W3VS4Te4 in P3m1 by PBE => net magnetization 0.06 μB/atom
AuH4CoO4 in P-1 by r2SCAN+rVV10 => net magnetization 0.24 μB/atom
Fe6Ga2C in P4/mmm, -1.2% biaxial strain in the (100) plane by PBEsol => net magnetization 1.12 μB/atom
Ni8FeMn7 in Fmmm, uniaxial [100] strain of +1% by PBE => net magnetization 2.15 μB/atom
AuNi3 in R-3m, +0.75% shear, axes [1-100] and [11-20] by PBEsol => net magnetization 0.43 μB/atom [expt.: unstrained Ni0.75Au0.25 (alloy, Fm-3m): saturation moment per atom = 0.32 μB (quenched solid solution, from saturation magnetisation extrapolated to 0 K)]
Mn2CdCa2O7 in Cmcm by PBE+U => net magnetization 0.50 μB/atom
cobalt phosphorus trisulfide (CoPS3), two-dimensional structure by HSEsol => net magnetization 0.02 μB/atom
SnNiLa2O6 in P2_1/c by PBE+U => net magnetization 0.20 μB/atom
Mo2NaO4 in I4_1/amd by MS2 => net magnetization 0.00 μB/atom
Mo2VLiO8 in C2/c by r2SCAN => net magnetization 0.17 μB/atom
CoRh in P-6m2 by rSCAN => net magnetization 1.37 μB/atom
CoBr2 in P-3m1, spins ferromagnetic by LDA (VWN) => net magnetization 1.00 μB/atom
manganese(II) bromide (MnBr2) in C2/m, under biaxial strain of +1.6% in the (001) plane, other dimensions fixed by HSEsol => net magnetization 0.00 μB/atom
Ba3TaTi2O9 in P4/mmm, -4.5% uniaxial strain along [100] by PBEsol => net magnetization 0.00 μB/atom
CoNb in P-6m2 by PBEsol => net magnetization 0.32 μB/atom
VWNb2S8 in P3m1 by LDA => net magnetization 0.04 μB/atom